DFT results

* surface-hydroxylated (111)-oriented MgO with 13.1 OH/nm² in bridging positions, modified by adsorption of 6.6 HCl/nm², 0.92 nm² surface cell: r²SCAN+rVV10 (remark: a rebuilt layer, which a real surface needn't reach) mean Bader charge of added H bonded to 1 O 0.61 e, r(H-O), average bond length for added H atoms bonded to 1 O 0.980 Å
* GaN(101̄0) with one NH₂ on each top Ga and one H on each top N, after 4.1 NH₂ per nm² are replaced by F, 0.99 nm² surface cell: r²SCAN+rVV10 mean Bader charge of added F bonded to 1 Ga -0.77 e, r(F-Ga), average bond length for added F atoms bonded to 1 Ga 1.783 Å
* F-adsorbed Si(111) (θ = 11.7 F/nm², clean starting surface: 2×2 with adatoms and rest atoms), 1.53 nm² surface cell: r²SCAN+rVV10 (remark: a rebuilt layer, which a real surface needn't reach) mean Bader charge of added F bonded to 1 Si -0.86 e, r(F-Si), average bond length for added F atoms bonded to 1 Si 1.587 Å
* HBr-covered Cu₂O(111) (9.7 HBr/nm², initially bare), 1.24 nm² surface cell: r²SCAN+rVV10 (remark: a rebuilt layer, which a real surface needn't reach) mean q_Bader of added Br (bound to 2 Cu, at least one of them > 0.6 Å above the Br) -0.53 e, average bond distance r(Br–Cu) for added Br located more than 0.6 Å below the topmost of its 2 bonded Cu 2.395 Å
* initially pristine α-Al₂O₃(11̄02) with HF adsorbed at 12.3 nm⁻², 1.22 nm² surface cell: r²SCAN+rVV10 (remark: a rebuilt layer, which a real surface needn't reach) mean Bader charge of added H bonded to 1 O 0.65 e, r(H-O), average bond length for added H atoms bonded to 1 O 0.988 Å
* restructured bare (001) surface of monoclinic ZrO₂ following uptake of 2.8 HF per nm², 1.07 nm² surface cell: r²SCAN+rVV10 (remark: a rebuilt layer, which a real surface needn't reach) mean Bader charge of added H bonded to 1 O 0.61 e, r(H-O), average bond length for added H atoms bonded to 1 O 0.975 Å
* β-Si₃N₄(101̄0) with 4.5 NH₂ per nm² and 4.5 NH per nm², after exchanging 4.5 NH₂ per nm² for Br, 1.32 nm² surface cell: r²SCAN+rVV10 mean Bader charge of added Br bonded to 1 Si -0.72 e, r(Br-Si), average bond length for added Br atoms bonded to 1 Si 2.255 Å
* a rearranged form of hydroxylated tetragonal SrTiO3(001), SrO-ended, with OH that bridge two Sr and lattice OH, after adsorbing 5.0 HF per nm², 1.21 nm² cell: r²SCAN+rVV10 (remark: a rebuilt layer, which a real surface needn't reach) mean Bader charge of added F bonded to 2 Sr -0.84 e, r(F-Sr), average bond length for added F atoms bonded to 2 Sr 2.552 Å